Calculated properties

Calculations on intermetallic TiSn (I4/mmm, tetragonal) with DFT-PBEsol yield a crystal density of 6.574 g/cm^3, a mean nearest-neighbour (NN) spacing of 2.812 Å, a unit-cell parameter a of 3.338 Å, a cell length c of 15.11 Å and an average distance from the Ti site to its 13 nearest neighbors of 2.992 Å.
With rVV10, we obtain for the hafnium sulfide HfS$_{3}$ (P2$_{1}$/m, monoclinic) (uniaxial strain ε = +1.5% along [010]) (remark: without LO-TO splitting) a top zone-centre optical mode of 492 cm⁻¹. In experiments on unstrained HfS3 (P21/m), the highest zone-centre phonon is 527 cm⁻¹ (298 K, Ag mode, Raman).
With r2SCAN+D3(BJ), we obtain for the indium gallium selenide In$_{3}$GaSe$_{4}$ (R3m, rhombohedral) (+1.6% strain along [11$\bar{2}$0], no Poisson relaxation) a frequency of the lowest Γ-point optical mode (negative values denote imaginary frequencies) of 16.73 cm⁻¹.
Calculations on the magnesium cadmium fluoride MgCd$_{3}$F$_{8}$ (Immm, orthorhombic) with DFT-r2SCAN yield a static k value of 6.9.
Calculations on the silver aluminum telluride AgAlTe$_{2}$ (P$\bar{4}$m2, tetragonal) with DFT-HSE06 yield a calculated E$_{g}$ (direct) of 1.447 eV, a hole conductivity effective mass (directional harmonic mean) of 0.309 m_e, a Voigt–Reuss–Hill shear modulus of 17.52 GPa, a VRH Young's modulus of 46.63 GPa, an elastic stiffness constant C$_{11}$ of 76.87 GPa and an elastic stiffness constant C$_{12}$ of 23.29 GPa. In experiments on AgAlTe2 (chalcopyrite, I-42d), the band gap is 2.27 eV (300 K).
Calculations on the magnesium cadmium sulfide MgCd$_{2}$S$_{3}$ (P$\bar{3}$m1, trigonal) (-1.5% isotropic strain within the (0001) plane) with r2SCANh yield a calculated band gap E$_{g}$ of 1.95 eV.
With DFT-PBEsol, we obtain for Nb$_{3}$TiC$_{2}$Sn$_{2}$ (P3m1, trigonal) (remark: without LO-TO splitting) a top zone-centre optical mode of 656 cm⁻¹.
Calculations on SiN2 (Pa-3) (-2.4% biaxial strain in the (001) plane) with DFT-r2SCAN yield an energy relative to the unstrained structure of 24.49 meV per atom and a mean in-plane stress (negative in compression) of -23.66 GPa.